cubic GaP, (O_P–Cd_Ga) defect complex, charge 0, atom: P with 3 Ga at 2.32 to 2.35 Å and 1 Cd at 2.50 Å, 2.5 Å from the defect; r²SCAN; net Bader charge on P in the ground state: -0.80 e; defect-induced change in the Bader charge on phosphorus: 0.00 e